Compound  Symmetry  System  Theory  Remark  Result
GeHfN₄Pb₂  Cm  -  DFT (PBEsol)  -  bulk modulus 88 GPa
C₃HfNb₂  P3̄m1  -  r2SCAN meta-GGA  -  volume 11.6 Å³ per atom
Bi2GeS  I-42d  -  HSE06 hybrid DFT  -  volume 34.5 Å³ per atom
ZrGeO4  Cmmm  -2.25% uniaxial strain along [100]  DD-r2SCANH  -  calculated smallest direct gap 3.888 eV
AsCaNi₄P₂  P4/mmm  -  DFT (PBEsol)  -  volume 13.6 Å³ per atom
tantalum tetratelluride (TaTe₄)  P4/mcc  -0.8% uniaxial deformation along [001]  optB88-vdW  -  energy relative to the unstrained cell 0.643 meV/atom; uniaxial stress, positive in tension -0.788 GPa
Bi₂Hf₃NbP₂  P3m1  -  r2SCAN meta-GGA  -  density of states within about 0.2 eV of the Fermi level 0.338 states/eV per atom
AuSn  P6̄m2  fixed AuAl cell  HSE12s  doubtful  mean Fermi velocity 11.08 10⁵ m/s